Calculated properties

Crystal & Space group & Theory & Result \\
\hline
AlHfC$_2$ & P4/mmm, tetragonal & DFT-LDA & C13 119.6 GPa; C33 389.5 GPa; C44 90.43 GPa; Poisson's ratio from the Hill-averaged bulk and shear moduli 0.273; v$_L$ (polycrystal) 6.639 km s⁻¹; v$_t$ (polycrystal) 3.712 km s⁻¹ \\
AlCuCo & P4/nmm, tetragonal & DFT (PBEsol) & C13 142.1 GPa; C33 212.9 GPa; C44 131.9 GPa; largest atomic spin magnetic moment 1.306 μB; Poisson's ratio from the Hill-averaged bulk and shear moduli 0.312 \\
BiAlCd$_2$O$_6$ & R3, rhombohedral & DFT (PBEsol) & C13 95.60 GPa; C33 180.4 GPa; C44 67.73 GPa; Poisson's ratio from the Hill-averaged bulk and shear moduli 0.298; v$_L$ (polycrystal) 5.582 km s⁻¹; v$_t$ (polycrystal) 2.994 km s⁻¹ \\
ZnHfTi$_2$ & I4/mmm, tetragonal & DFT (PBEsol) & C13 75.68 GPa; C33 175.7 GPa; C44 56.52 GPa; direction-averaged Drude plasma frequency 2.584 eV; unscreened plasma energy in the basal plane 2.618 eV; c-axis unscreened plasma energy 2.514 eV \\
TiZrAl$_2$ & P4mm, tetragonal & DFT (PBEsol) & C13 88.18 GPa; C33 143.3 GPa; C44 45.68 GPa; direction-averaged Drude plasma frequency 4.092 eV; unscreened plasma energy in the basal plane 4.614 eV; c-axis unscreened plasma energy 2.767 eV \\
NiSrSeO$_6$ & P312, trigonal & DFT (PBEsol) & C13 64.15 GPa; C33 148.9 GPa; C44 47.38 GPa; Poisson's ratio from the Hill-averaged bulk and shear moduli 0.291; v$_L$ (polycrystal) 6.303 km s⁻¹; v$_t$ (polycrystal) 3.423 km s⁻¹ \\
ScLuSe$_2$ & R3m, rhombohedral & DFT (PBEsol) & C13 70.22 GPa; C33 144.1 GPa; C44 71.43 GPa; direction-averaged Drude plasma frequency 2.205 eV; c-axis unscreened plasma energy 1.882 eV; ⟨ρλ⟩ (orientational average) 38.96 10⁻¹⁶ Ω m² \\
Fe3Zn & P-6m2 & DFT (PBEsol) & C13 120.3 GPa; C33 469.9 GPa; C44 113.3 GPa; Poisson's ratio from the Hill-averaged bulk and shear moduli 0.261; v$_L$ (polycrystal) 6.881 km s⁻¹; v$_t$ (polycrystal) 3.914 km s⁻¹ \\
Zr2TiRh & P4/mmm & DFT (PBEsol) & C13 109.5 GPa; C33 175.5 GPa; C44 55.10 GPa; Poisson's ratio from the Hill-averaged bulk and shear moduli 0.349; v$_L$ (polycrystal) 5.086 km s⁻¹; v$_t$ (polycrystal) 2.448 km s⁻¹ \\
AlGaB$_3$N$_5$ & R3m, rhombohedral & DFT (PBEsol) & C13 102.0 GPa; C33 736.9 GPa; C44 129.0 GPa; Poisson's ratio from the Hill-averaged bulk and shear moduli 0.248; theoretical Vickers hardness (H$_v$, empirical model) 24.68 GPa; v$_L$ (polycrystal) 10.74 km s⁻¹ \\
AlCd$_2$LiSe$_4$ & I$\bar{4}$2m, tetragonal & N12 & C13 36.95 GPa; C33 55.24 GPa; C44 25.74 GPa; Poisson's ratio from the Hill-averaged bulk and shear moduli 0.321; v$_L$ (polycrystal) 3.775 km s⁻¹; v$_t$ (polycrystal) 1.940 km s⁻¹ \\
ScCaSeS & R3m, rhombohedral & hybrid DFT (HSE06) & C13 48.58 GPa; C33 130.3 GPa; C44 63.23 GPa; Poisson's ratio from the Hill-averaged bulk and shear moduli 0.221; v$_L$ (polycrystal) 6.102 km s⁻¹; v$_t$ (polycrystal) 3.651 km s⁻¹ \\
CdBeMg$_2$S$_4$ & R3m, rhombohedral & DFT (PBEsol) & C13 44.45 GPa; C33 127.3 GPa; C44 15.29 GPa; Poisson's ratio from the Hill-averaged bulk and shear moduli 0.361; v$_L$ (polycrystal) 5.494 km s⁻¹; v$_t$ (polycrystal) 2.559 km s⁻¹ \\
IrCsSe$_2$ & P$\bar{3}$m1, trigonal & hybrid DFT (HSE06) & C13 31.57 GPa; C33 100.2 GPa; C44 27.99 GPa; Poisson's ratio from the Hill-averaged bulk and shear moduli 0.259; v$_L$ (polycrystal) 3.778 km s⁻¹; v$_t$ (polycrystal) 2.155 km s⁻¹ \\
Sr$_2$MgLi & P4mm, No. 99 & hybrid DFT (HSE06) & C13 10.98 GPa; C33 23.20 GPa; C44 11.90 GPa; Poisson's ratio from the Hill-averaged bulk and shear moduli 0.222; v$_L$ (polycrystal) 3.587 km s⁻¹; v$_t$ (polycrystal) 2.144 km s⁻¹ \\
ZnSrC$_2$O$_6$ & R$\bar{3}$, rhombohedral & BLYP & C13 51.00 GPa; C33 84.18 GPa; C44 24.01 GPa; Poisson's ratio from the Hill-averaged bulk and shear moduli 0.352; v$_L$ (polycrystal) 5.485 km s⁻¹; v$_t$ (polycrystal) 2.623 km s⁻¹ \\